1. monoclinic GeF₄ [C2/c]: r²SCAN+rVV10 mean electron mass 0.70 electron masses
2. Bi2YS4Cl [C2/m]: DFT (r2SCAN) mean electron mass 0.29 electron masses
3. triclinic C₆H₆N₄O₂ [P1̄], under 6 GPa pressure: rVV10 (remark: doubtful: the cell isn't fully relaxed) mean electron mass 2.15 electron masses
4. trigonal ordered Sc₀.₂₅In₀.₂₅Al₀.₅N [P3m1]: DFT (PBEsol) mean electron mass 0.28 electron masses